Cu2(NH3)4SO4 (P-421c)
functional: r²SCAN+U
D_calc: 2.25 g/cc
E_compound − E_competing phases: 13 meV atom⁻¹

TiNb2 (Fmmm, orthorhombic)
functional: r2SCAN
D_calc: 7.28 g/cc
E_compound − E_competing phases: 23 meV atom⁻¹
cohesive energy of the solid: 5.80 eV/atom
electronic density of states at the Fermi level N(EF): 1.25 per eV per atom